Crystal, Symmetry, System, Functional, Remark, Energy of substitution [eV]
indium gallium arsenide (InGa6As7), I-4m2, "Sb_As (site 4 of 4), substituted fraction x = 1/35", vdW-DF3-opt1, doubtful: it includes the strain energy of another functional's geometry, 0.54
Ba2CaBiO6, R-3, "Cd substituting for Ca, 1 in 4", OFR2, doubtful: it includes the strain energy of another functional's geometry, 3.98
Pd4Ag5Sn3 intermetallic, P3m1, "In_Sn (next to 6 Ag and 6 Sn), substituted fraction x = 1/12", PET-OMat-S (machine-learned potential), -, -0.21
tin telluride (Sn5Te6), C2/m, "I_Te (site 1 of 2), substituted fraction x = 1/18", DFT-HSE06, -, -0.59